crystal & case & method & nearest-neighbour Cl_ads–B_surf distance [Å] \\
\hline
Cl atom adsorbed on Mo(110) at a B precoverage of 23.2 nm⁻² & slab cell with a surface area of 1.12 nm² & rev-vdW-DF2 & 1.79 \\